Simulation summary

- PtSrBa in I4mm: PET-MAD-S 1.6 (machine-learned potential) formation energy -0.7 eV per atom
- AlRh$_2$W in I4/mmm: optPBE-vdW (remark: doubtful: it includes the strain energy of another functional's geometry) formation energy -0.4 eV per atom
- Ca$_3$Sr$_3$GeO$_8$ in C2/m: AM05 (remark: doubtful: it includes the strain energy of another functional's geometry) formation energy -2.6 eV per atom
- Cs2SrCdCl6 in Fm-3m: HSE formation energy -2.0 eV per atom